DFT results

Formula; Functional; Remark; log10(k_rev/s⁻¹) at 300 °C, per site at unit coverages
the reaction RhH(PF3)2* + H* → Rh(PF3)2* + H2* on Rh(111); harmonic transition-state theory on RPBE//rev-vdW-DF2; "the barrier may be far too high, as the path may not begin at the reactant's lowest pose; no saddle was found on the path"; 13.1